Computed values

1. PtCr₂O₆ (P4₂/mnm): DFT (r2SCAN) modulus of rigidity (G) 106 GPa, Young modulus 279 GPa
2. CaBiMn₂GaO₈ (P2₁/m): r2SCAN+rVV10 modulus of rigidity (G) 55 GPa, Young modulus 147 GPa
3. Bi₂₄Cu₇MnO₄₈ (C2): r2SCAN+U modulus of rigidity (G) 25 GPa, Young modulus 62 GPa
4. NdCoAsO (P4/nmm): DFT (r2SCAN) modulus of rigidity (G) 54 GPa, Young modulus 138 GPa
5. Rb₂B₃C₂₂ (Cmmm): DFT (r2SCAN) modulus of rigidity (G) 61 GPa, Young modulus 149 GPa
6. Li₂Nb₃Ga₇O₂ (Pmma): DFT (r2SCAN) modulus of rigidity (G) 69 GPa, Young modulus 174 GPa
7. CsMg4P3 (P4/mmm): r2SCAN+rVV10 modulus of rigidity (G) 24 GPa, Young modulus 59 GPa
8. Ta2O5 (C2/c): DFT (r2SCAN) modulus of rigidity (G) 78 GPa, Young modulus 198 GPa; vs lab value: Ta2O5 (phase not stated): shear modulus 58 GPa (effective C44 of textured sputtered film, surface acoustic waves), Young's modulus 116 GPa (film, ion-beam sputtered, 150 nm on fused silica, nanoindentation continuous stiffness)
9. La₃Mg₃HfTaO₁₂ (Ia3̄): DFT (r2SCAN) modulus of rigidity (G) 74 GPa, Young modulus 188 GPa
10. Al2VO4 (Imma): DFT (r2SCAN) modulus of rigidity (G) 110 GPa, Young modulus 283 GPa
11. TaMo₄ (I4/mmm): DFT (r2SCAN) modulus of rigidity (G) 122 GPa, Young modulus 316 GPa
12. LiLaPd₆B (P4₂/mmc): DFT (r2SCAN) modulus of rigidity (G) 38 GPa, Young modulus 104 GPa
13. Y4MnS7 (Cm): DFT (r2SCAN) modulus of rigidity (G) 37 GPa, Young modulus 96 GPa
14. Ta₄TeSe₄S₃ (R3m): r2SCAN+D4 modulus of rigidity (G) 24 GPa, Young modulus 59 GPa
15. Ti₄AlSb₂ (I4/mcm): DFT (r2SCAN) modulus of rigidity (G) 55 GPa, Young modulus 137 GPa
16. Au₂In₃Sn (Pn3̄m): DFT (r2SCAN) modulus of rigidity (G) 22 GPa, Young modulus 60 GPa
17. MgZn2-type ScFe₂: DFT (r2SCAN) modulus of rigidity (G) 55 GPa, Young modulus 142 GPa
18. Ti₂RuBi (P4/nmm): DFT (r2SCAN) modulus of rigidity (G) 23 GPa, Young modulus 58 GPa
19. BiInO₄ (P2/c): DFT (r2SCAN) modulus of rigidity (G) 59 GPa, Young modulus 156 GPa
20. ZrOSe (P2₁3): r2SCAN+rVV10 modulus of rigidity (G) 56 GPa, Young modulus 147 GPa
21. Fe₂Pd₇ (C2/m): DFT (r2SCAN) modulus of rigidity (G) 62 GPa, Young modulus 167 GPa
22. AuInS2 (R-3m): DFT (r2SCAN) modulus of rigidity (G) 16 GPa, Young modulus 44 GPa
23. Li₃Ni₂ (R3̄m): DFT (PBEsol) modulus of rigidity (G) 30 GPa, Young modulus 75 GPa
24. RhAl2 (I4/mmm): DFT (PBEsol) modulus of rigidity (G) 50 GPa, Young modulus 137 GPa